Computed values

[r²SCAN] AgMg4Pt (No. 12): heat of formation = -0.41 eV/atom
[r²SCAN+U+rVV10] Br5CdMnRb (No. 15): Br 4p electron count per atom (filled states) = 5.7, occupied Br 4p band center relative to the valence band maximum = -1.41 eV
[r²SCAN] CoS2V (No. 62): magnetic moment = 0.01 μ_B/atom
[HSE] Al2SiTe6 (No. 15): computed direct band gap = 2.02 eV, computed SOC-corrected band gap = 1.88 eV, computed lowest direct energy gap with spin–orbit effects = 1.94 eV
[r²SCAN] PdRhSnZn (No. 119): dNN(Pd–Zn) = 2.73 Å, dNN(Rh–Sn) = 2.73 Å, dNN(Rh–Zn) = 2.73 Å
[r²SCAN+U+rVV10] Br6Cu2Pu (No. 14): magnetization = 0.18 T
[r²SCAN shifted to the HSE06 gap] GaSnTaO6 (P-31c): index of refraction at 589 nm for light polarized perpendicular to the c-axis = 2.14, refractive index at 589 nm for light polarized along c = 2.06
[r²SCAN] CuGa2LaNi4 (No. 166): interband contribution to ε2 at 0.5 eV = 74, interband contribution to ε2 at 0.75 eV = 55, interband contribution to ε2 at 1 eV = 45, interband contribution to ε2 at 1.25 eV = 33, interband contribution to ε2 at 1.5 eV = 23, interband contribution to ε2 at 2 eV = 18
[HSE] AsBiSc2 (No. 194): computed SOC-corrected band gap = 0.00 eV
[r²SCAN] Sr2Ag4ZnGa3 (P-4m2): plasma frequency = 5.15 eV, r.m.s. Fermi speed = 6.57 ×10⁵ m/s, λ × ρ0 = 13.0 ×10⁻¹⁶ Ω m², minimum plasma frequency = 4.38 eV, maximum plasma frequency = 5.49 eV, ρ0λ along the best axis = 11.1 ×10⁻¹⁶ Ω m²
[r²SCAN] CuMg (No. 166): Cu 3d projected DOS at the Fermi level (states/eV per Cu atom) = 0.095
[r²SCAN+rVV10] C15H16AgN3O3S (No. 2): N 2p electron count per atom (filled states) = 3.6, occupied N 2p band center relative to the valence band maximum = -5.67 eV, H 1s electron count per atom (filled states) = 0.6, occupied H 1s band center relative to the valence band maximum = -6.27 eV, S 3p electron count per atom (filled states) = 3.8, occupied S 3p band center relative to the valence band maximum = -3.66 eV
[r²SCAN] CuPtSn2 (No. 164): elastic constant C11 = 142 GPa, elastic constant C12 = 97.7 GPa, elastic constant C13 = 79.2 GPa, elastic constant C33 = 188 GPa, elastic constant C44 = 57.0 GPa, elastic constant C14 = -1.2 GPa
[r²SCAN] BiMgPd6 (No. 123): reflectivity at 450 nm = 61 %, reflectivity at 550 nm = 62 %, reflectivity at 633 nm = 63 %, reflectivity at 650 nm = 63 %
[r²SCAN] Pt8Zn (I4/mmm): unscreened Drude ħω_p = 6.49 eV, lowest of the three principal unscreened plasma energies = 6.35 eV, Q_LSP (−ε′/ε″) at 633 nm = 0.82, solar absorptance αs (opaque) = 24 %, fraction of daylight transmitted by a 10-nm-thick film = 20 %, width of the energy range where the principal components of Re ε differ in sign = 0.00 eV
[r²SCAN] NbO8P2Yb (No. 12): Yb local moment = -0.39 μB, Nb local moment = 0.67 μB